First-principles data

Calculations on monoclinic KNaPuCl6 [Cm, monoclinic] with DFT (r2SCAN) (remark: doubtful) yield a mean electron effective mass of 4.21 m_e.

With DFT (r2SCAN), we obtain for C4H6 [C2/m] a mean electron effective mass of 0.67 m_e.

Calculations on vacancy-ordered double perovskite Cs2PtCl6 [Fm-3m] (+1.6% uniaxial strain along [110], other dimensions held) with DFT (PBEsol) (remark: doubtful) yield a mean electron effective mass of 0.85 m_e.

With DFT (r2SCAN), we obtain for orthorhombic Ga2STe2 [Imm2, orthorhombic] (biaxially strained by +1.5% in the (100) plane, cell otherwise fixed) (remark: doubtful) a mean electron effective mass of 0.20 m_e.

Calculations on AlAsSSe3 [P1] with TASK yield a mean electron effective mass of 0.74 m_e.

With LAK, we obtain for rhombohedral HfSi4C5 [R3m, rhombohedral] a mean electron effective mass of 0.51 m_e.

With r²SCAN+D3(BJ), we obtain for triclinic C10H8Cl2F2N2Pt [P-1, triclinic] (under 0.5 GPa pressure) a mean electron effective mass of 2.16 m_e.

Calculations on monoclinic TlAsP2S6 [P21, monoclinic] with LMBJ (remark: doubtful) yield a mean electron effective mass of 2.92 m_e.

Calculations on B2S2O9 [C2] with r²SCAN+rVV10 yield a mean electron effective mass of 0.61 m_e.

With r²SCAN+D3(BJ), we obtain for monoclinic C31H19N3 [Cc, monoclinic] ((001) biaxial strain, ε = -1.5%) a mean electron effective mass of 7.15 m_e.

Calculations on triclinic C16H24B2P2 [P-1, triclinic] (under 2 GPa pressure) with mBEEF yield a mean electron effective mass of 2.37 m_e.

Calculations on cubic NaSrHgBi [F-43m, cubic] ((001) biaxial strain, ε = -4.5%) with GLLB-SC yield a mean electron effective mass of 0.23 m_e.

With DFT (r2SCAN), we obtain for monoclinic BaSrBi4O12 [C2/m, monoclinic] ((001) biaxial strain, ε = -1.6%) a mean electron effective mass of 0.43 m_e.

Calculations on monoclinic C26H16O2 [P21/c, monoclinic] with HSE06+D3(BJ) (remark: doubtful: the cell isn't fully relaxed) yield a mean electron effective mass of 1.30 m_e.

Calculations on monoclinic Cu2CdIn2Se5 [Cm, monoclinic] with hybrid DFT (HSE06) yield a mean electron effective mass of 0.08 m_e.

Calculations on rhombohedral Na2AgTlF6 [R3, rhombohedral] with DFT (LDA) yield a mean electron effective mass of 0.57 m_e.

Calculations on triclinic Sn2Zn3Te2O3 [P1, triclinic] with r²SCAN+D3(BJ)-ATM yield a mean electron effective mass of 0.36 m_e.

Calculations on orthorhombic C6H2Br2N2O [P212121, orthorhombic] (under 2 GPa pressure) with r²SCAN+D3(BJ) yield a mean electron effective mass of 3.35 m_e.

With mTASK, we obtain for Lu2CrAlO6 [P4/mmm] (remark: not the ground state) a mean electron effective mass of 0.59 m_e.

Calculations on orthorhombic PbTaNO2 [Imma, orthorhombic] with mBJ (remark: doubtful) yield a mean electron effective mass of 0.44 m_e.

With r²SCAN+D3(BJ), we obtain for monoclinic C4Cl6 [C2/m, monoclinic] a mean electron effective mass of 1.73 m_e.

With optPBE-vdW, we obtain for rhombohedral LuCuO2 [R-3m, rhombohedral] a mean electron effective mass of 0.64 m_e.

Calculations on tetragonal MoWO6 [P4mm, tetragonal] with DFT (r2SCAN) (remark: doubtful) yield a mean electron effective mass of 0.26 m_e.

With rVV10, we obtain for monoclinic C12H8AuN5O3 [C2, monoclinic] a mean electron effective mass of 3.87 m_e.

Calculations on C16H10ZnN4O2 [P-1] with vdW-DF3-opt2 (remark: doubtful) yield a mean electron effective mass of 5.47 m_e.

With GFN1-xTB (tight binding), we obtain for hexagonal W2MoSe6 [P-6m2, hexagonal] (under 2 GPa pressure) a mean electron effective mass of 0.74 m_e.

Calculations on monoclinic C5H8Se3 [C2/c, monoclinic] (fixed C5H8Te3 cell) with HSE06+D3 yield a mean electron effective mass of 2.39 m_e.

With DFT (PBEsol), we obtain for monoclinic La2Hf2O7 [P21, monoclinic] (remark: doubtful: two programs disagree under PBEsol) a mean electron effective mass of 2.50 m_e.

Calculations on rhombohedral Al6GaP4As3 [R3m, rhombohedral] (biaxially strained by +1.6% in the (0001) plane, cell otherwise fixed) with DFT (r2SCAN) yield a mean electron effective mass of 0.35 m_e.

Calculations on orthorhombic antiperovskite Sr3SiO ((001) biaxial strain, ε = +1.2%) with DFT (PBEsol) yield a mean electron effective mass of 0.13 m_e.

Calculations on triclinic Cd2As2O7 [P-1, triclinic] with r²SCAN-L yield a mean electron effective mass of 0.30 m_e.

Calculations on C3Cl3N3 [C2/c] with rVV10 yield a mean electron effective mass of 2.14 m_e.